Computed values

formula  space group  functional  remark  magnetic moment [μB/atom]
HgAg2SiPo4  I-4  r2SCAN+rVV10  -  0.00
RbMnCl4  P2/c  r2SCAN+U  -  0.00
TlBO3  C2/c  r2SCANh  -  0.00
Tm5Al2Sb  Fmmm  DFT-r2SCAN  4f moments left out  0.11